DFT results

At the v2-sregTM level, In2NAs in R3m shows a theoretical energy gap of 0.00 eV.